Simulation summary

At the PBEsol level, monoclinic ZrO2 (P21/c) missing 3.12% of its O atoms, with the resulting vacancies uncompensated (Zr32O62 cell, energetically most favorable orientation of this phase when held to the polar phase's (001) plane at 0% equibiaxial strain) (remark: not checked against measurements) shows a pseudocubic lattice parameter, shortest axis of 5.052 Å, an intermediate pseudo-cubic cell parameter of 5.254 Å and a longest pseudocubic lattice constant of 5.270 Å.
At the HSEsol level, a substitutional Ge impurity at the Hf site in hafnon (hafnium silicate) (lowest-energy configuration for each charge state) (remark: the supercell may bias an open shell's anisotropy; not checked against measurements) shows a lowest of the three principal elastic dipole components, charge +1, Fermi level pinned to the VBM (positive = lattice dilation) of -17.3 eV, an elastic dipole tensor, middle principal component, q = +1, EF at VBM, positive if the defect expands the lattice of -13.4 eV and a largest principal value of the elastic dipole tensor in charge state +1 with the Fermi level at the VBM (positive for lattice expansion) of 1.4 eV.
According to r2SCAN+rVV10//rev-vdW-DF2, SiH2Cl* dissociation to SiHCl* + H* at the (111) surface of iridium (remark: the same calculation in rev-vdW-DF2 missed its lab check; the saddle is mainly another motion than the bond's breaking) has an Ea from the adsorbed reactant of 0.06 eV.
At the PBEsol level, randomly distributed Re_Al substitutional defects in tetragonal Re2Al (No. 139) (concentration 19% on the aluminum sublattice, 6.2 per 100 sites overall) shows a shortest Al–Al distance of 2.82 Å, a smallest separation between any aluminum atom and its nearest rhenium neighbour of 2.51 Å and a shortest Re–Re distance of 2.54 Å.
At the LDA level, anatase TiO2 with 1 Be for Ti and 1 W for Ti in 8 formula units (lowest arrangement found, stress-free, space group P1, the ideal anatase cell's axes a ≤ b) (remark: the same calculation in r2SCAN+rVV10 missed its lab check; the cell is polar, so this may be a frozen ferroelectric's response) shows a frequency of the a-polarised soft phonon of 224 1/cm, an ω_soft (E ∥ b) of 230 1/cm, an ω_soft (E ∥ c) of 391 1/cm, a fractional soft-mode contribution to ε_ion along a of 0.13, a proportion of the ionic dielectric response along b arising from the soft phonon of 0.12 and a relative weight of the soft mode in the phonon part of the permittivity (E ∥ c) of 0.30.
According to r2SCAN + T-matrix and Boltzmann transport, C on Ga's site in zinc-blende GaP (F-43m) (charge +1, no free-carrier scattering) (remark: this method missed its lab check on dopants that give free carriers; the defect's scattering is probably a little low) has a phonon thermal conductivity at 300 K and a defect density of 1 × 10¹⁷ cm⁻³ of 104 W/(m·K), a lattice thermal conductivity (LTC) with 1 × 10^18 defects/cm^3 at T = 300 K of 103 W/(m·K), a lattice thermal conductivity at 300 K for a defect concentration of 1 × 10¹⁹ cm⁻³ of 93.9 W/(m·K), a lattice heat conductivity for 1 × 10²⁰ defects per cubic centimetre at 300 K of 58.3 W/(m·K) and a lattice thermal conductivity κL (300 K, 1e21 defects/cm³) of 23.2 W/(m·K).
According to r2SCAN, a substitutional W impurity at the In site in bixbyite indium oxide (substitutional on Wyckoff letter d (multiplicity 24), surrounded by 6 oxygen atoms averaging 2.19 Å away) has a nearest-neighbor W-O distance (charge state +3) of 1.88 Å, a magnitude of the W displacement from its lattice site for defect charge +3 of 0.03 Å, a nearest-neighbor W-O distance (charge state +2) of 1.92 Å and a magnitude of the W displacement from its lattice site for defect charge +2 of 0.04 Å.
According to PBEsol, diffusion of the Si vacancy along the coincidence interface of Si-terminated CoSi2(111) with bcc Ta(110) (matched at 5:8 surface cells, rotated by 24.7°, Ta strained by 0.5% and -1.5%) (remark: the same calculation in r2SCAN missed its lab check; an idealized interface) has a migration barrier along [-101] of 2.04 eV, a migration barrier along [1-21] of 2.04 eV, a lowest-direction migration energy relative to bulk of 0.31 eV and a migration barrier in the easiest direction minus the bulk's, plus the segregation energy of -1.28 eV.
At the LAK on r2SCAN geometries level, an O atom (bonded to 1 In, 1 Ga and 1 Zn at 1.84 to 2.17 Å) in amorphous InGaZnO4 of low density (5.53 g/cm³) (defect-free, quenched sample 2) (remark: such values missed their lab check; a learned potential made the glass) shows a nuclear quadrupole coupling constant C_Q of ¹⁷O of 5.39 MHz.
At the DD-RSH-CAM level, a Ni interstitial in α-alumina (remark: a lower state may be missing; this method missed its lab check on levels) shows a zero-phonon energy for hole capture at a centre of charge +1 of 6.75 eV, a relaxation energy for hole capture in charge state +1 of 1.53 eV, a mean phonon energy ħω for hole capture at q = +1 of 87 meV, a lower limit on the Huang–Rhys factor for hole capture by a center of charge +1 of 17.6, a classical barrier ΔEb for non-radiative hole capture in the +1 charge state of 4.44 eV and an Eem (radiative h⁺ capture, initial charge +1) of 5.22 eV.
According to a collision-limit estimate on ωB97M-V//PBE0-D3(BJ), the gas-phase reaction Pb(OEt)2 → Pb(OEt) + OEt (remark: not checked against measurements) has a maximum possible log10 k∞ at 200 °C, k∞ in s⁻¹ of -9.6, a maximum possible log10 k∞ at 300 °C, k∞ in s⁻¹ of -4.4 and a maximum possible log10 k∞ at 400 °C, k∞ in s⁻¹ of -0.8.
According to ωB97M-V/C-PCM//B3LYP-D4 with no outer waters and a literature proton hydration energy, the aqueous half-reaction [RuF3(H2O)3] + e⁻ ⇌ [RuF3(H2O)3]⁻ (remark: the same calculation in ωB97M-V/SMD missed its lab check) has a standard reduction potential E° versus the standard hydrogen electrode of -0.50 V.
According to RPBE//rev-vdW-DF2, the reaction Al(CH3)2* + ScI3* → Al(CH3)2I* + ScI2* on Al/Sc-terminated Al3Sc(111) (remark: this method puts whole depositions too far uphill) has a ΔE of reaction with adsorbates at infinite separation of 0.87 eV.
At the HSE06 level, a Ti–H defect pair (Ti_{Si}–H_{i}) in β-silicon nitride (No. 176) (charge 0, spin 1/2, about Cs symmetry, nucleus: H with 1 N at 1.03 Å and 1 Ti at 2.32 Å, part of the defect, 2.32 Å from the atom with the most spin) shows a ¹H isotropic hyperfine coupling constant of 4.57 MHz, a ¹H dipolar hyperfine coupling T (A∥ = a_iso + 2T) of 5.99 MHz, a spin-up minus spin-down electron count in the atom's Voronoi cell of 0.015 electrons, an atomic s spin population ρs (PAW sphere) of 0.001 electrons and a p contribution to the site's PAW-sphere spin magnetisation of 0.001 electrons.
According to r2SCAN, H solute atom in the [001]-tilt Σ5 (210) symmetric grain boundary of bcc W (most energetically favourable site, 1 impurity atom per 0.90 nm²) has a minimum H-W distance from the solute of 1.97 Å, a q_Bader of the H solute of -0.53 e and a H solute Voronoi volume of 11.4 Å^3.
At the r2SCAN+rVV10 level, a loss peak (mostly the O-H stretch of weakly hydrogen-bonded OH bonded to Si) in the infrared difference spectrum (after less before, reacting groups only, field normal to the surface, 20 cm-1 line width) of the step O-H* + Hf(NEtMe)4 → O-Hf(NEtMe)3* + HNEtMe on Q³ α-cristobalite SiO2(101) surface (4.9 SiOH nm⁻²) (1.6 nm² per periodic cell) (remark: such values missed their lab check in r2SCAN+rVV10; the product may have lower forms) shows a wave number (harmonic) of 3697 1/cm.
At the r2SCAN level, vanadium vacancy migration in hexagonal vanadium nitride (No. 187) (self-diffusion, element-rich limits from the pure elements or the onset of spontaneous vacancy formation, other compounds neglected) (remark: this method missed its lab check; diffusion in real samples may be far faster) shows an activation energy of diffusion with equilibrium vacancies, V-rich of 7.20 eV and an activation energy of diffusion with equilibrium vacancies, N-rich of 4.49 eV.
At the harmonic transition-state theory on rev-vdW-DF2 level, SiFI(ads) → SiF(ads) + I(ads) on NiSi(010) (Ni/Si termination, b < a < c) (remark: this method missed its lab check on barriers) shows a lg(k_fwd/s⁻¹) at 200 °C of 10.5, a lg(k_fwd/s⁻¹) at 300 °C of 11.0, a lg(k_fwd/s⁻¹) at 400 °C of 11.2 and a log10 of the reverse reaction rate per site in s⁻¹ at unit coverages and 300 °C of 7.6.
According to LAK on r2SCAN geometries, an O atom (bonded to 1 Ga and 3 Zn at 1.87 to 2.09 Å) in amorphous 1:1:4 indium-gallium-zinc oxide (non-defective cell, melt-quench realization 3) (remark: such values missed their lab check; a learned potential made the glass) has a nuclear quadrupole coupling constant C_Q of ¹⁷O of 1.83 MHz.
According to LDA on r2SCAN+rVV10 geometries, a 180° ferroelectric domain wall lying in the (21-30) plane of wurtzite InN (array of kinks spaced 2.5 cells apart on an IDB*, wall moves as the kinks move, -2% equibiaxial strain in the (0001) plane) (remark: not checked against measurements; one structure has almost no gap) has a domain-wall energy of 290.2 mJ/m² and a DW migration barrier (whole wall, one step) of 179.2 mJ/m².
According to B3LYP-D4/C-PCM with no outer waters, [In(C7H6N2)(H2O)5]³⁺(aq) (octahedral, singlet, ligand bound by 1 ring N, protonated at ring N; ligand, in any protonation state: benzimidazole) has a largest harmonic wavenumber of 3794 1/cm.
At the PBEsol on r2SCAN geometries level, Nb dissolved in cubic molybdenum (No. 229) (remark: the same calculation in r2SCAN missed its lab check on differences between solutes) shows an equilibrium activation enthalpy of vacancy-assisted diffusion, with its most stable site as the zero of energy of 4.25 eV.
According to PBE0-D3(BJ)/SMD//B3LYP-D4, the aqueous cleavage of the Si-O bond of SiH-O at a corner of the cage Si4O6, whose other corners bear H (a cluster model of hydrogen silsesquioxane) by HF (3 further explicit waters, etchant at 1 mol/L, associative path) (remark: this method missed its lab check) has an activation free energy at 25 °C (largest rise from the reactants or any earlier minimum) of 39.1 kJ/mol and a common logarithm of the transition-state theory (TST) rate per bond per second in 1 molar etchant at 25 °C of 5.9.
According to B3LYP-D4/C-PCM, the first transition state in the aqueous cleavage of the Si-O bond of SiH2(OH)-OSiH3 (a cluster model of hydrogen silsesquioxane) by HF2⁻ (3 further explicit waters, etchant at 1 mol/L, associative path; at this point: Si-F forms) has a Si–O distance to the leaving group of 1.686 Å, an imaginary frequency (absolute value) of 74 1/cm, a forming Si–F bond distance of 2.341 Å and an angle of the bond being formed to the leaving-group bond of 178 deg.
According to r2SCAN, N_{i} migration in orthorhombic titanium disilicide (No. 70) (a < b < c setting, highest TS for (001) in-plane diffusion, N coordination 3 Si + 2 Ti) has a vibrational quantum of N for the lower of two modes orthogonal to the reaction coordinate (rigid host) of 60 meV and a higher N vibrational frequency ħω normal to the jump path in a rigid host lattice of 93 meV.
According to PBEsol, the band of the Si-O stretch of OH bonded to Si (one mode per cell) at the reacting site after the step O-H* + Hf(NEtMe)4 → O-Hf(NEtMe)3* + HNEtMe on OH/H-terminated Si(100)-(2×1) (one of each per dimer, all OH on the same side of the dimer row) (1.2 nm² per periodic cell) (remark: the product may have lower forms) has an average interatomic distance in the bonds that stretch of 1.654 Å.
According to HSE06-D3(BJ)//r2SCAN+rVV10, the reaction O-H* + HfCl4 → O-HfCl3* + HCl at a full inhibitor layer of acetylacetone (enol) (bound by Hacac + OH* → C5H7O2* + H2O; 3.0 per nm²) on hydroxylated monoclinic ZrO2(-111), with 4.5 bridging OH per nm² (1.33 nm² cell) (remark: not checked against measurements) has a reaction energy from the separated reactants to the separated products of -1.21 eV.
At the r2SCAN level, an O atom (bonded to 4 In; 2.73 Å from the defect) at interstitial H (charge -1; as a hydroxyl; nearest metals Zn at 2.0 Å, In at 2.4 Å, In at 2.7 Å, In at 2.7 Å and In at 3.0 Å) in amorphous oxide of In and Zn in the atomic ratio 1:1 (remark: such values missed their lab check; a learned potential made the glass; metals trap two of the electrons, and in HSE06 such forms are almost never as stable as charge +1) shows a nuclear quadrupole coupling constant C_Q of ¹⁷O of -2.27 MHz and an EFG asymmetry parameter η of 0.56.
At the RPBE//rev-vdW-DF2 level, the elementary step MoO2Cl* + * → MoO2* + Cl* on Mo3Si(110) with Si termination (remark: this method puts whole depositions too far uphill) shows a ΔE of reaction with adsorbates at infinite separation of -0.13 eV.
According to ωB97M-V//r2SCAN+rVV10, the ligand transfer O* + SO2Cl2 → O-SO2Cl* + Cl*, which hands Cl to a top Mo atom (originally bonded to 6 O) on bare α-MoO3(010) (1.29 nm² cell) (remark: not checked against measurements; a lower path may exist; the slab may be too thin) has a reaction barrier with respect to the adsorbed reactant of 2.94 eV, an energy of the transition state relative to the isolated reactants of 2.53 eV, a reverse activation energy of 1.95 eV and a max_(i<j) (Ej − Ei) along the reaction path of 2.94 eV.
At the LDA level, polar orthorhombic (Pca21) HfO2 with Ca on 3.12% of the cation sites and compensating vacancies on 1.56% of the O sites ((001) film at -3% biaxial strain, one quasi-random Hf31CaO63 cell, uniform polarization reversal with the polar and spacer layers swapping roles) (remark: the same calculation in r2SCAN+rVV10 missed its lab check; real films switch at far lower fields) shows an Ec (intrinsic, max. path slope, forward) of 14.1 MV/cm and a backward intrinsic coercive field (maximum-slope estimate from the switching path) of 14.1 MV/cm.
At the PBE0-D3(BJ)/SMD//B3LYP-D4 level, the aqueous cleavage of the Si-O bond of Si(OH)2-O in the ring Si(OH)2O(SiH2O) (a cluster model of strained SiO2) by HF with H3O⁺ (extra explicit H2O: 3, etchant: 1 mol/L, preassociated, mechanism: associative) (remark: this method missed its lab check) shows an activation free energy at 25 °C (largest rise from the reactants or any earlier minimum) of 36.1 kJ/mol and a log10 of the pseudo-first-order Eyring rate constant per bond in s⁻¹ at 25 °C and 1 mol/L preassociated etchant of 6.5.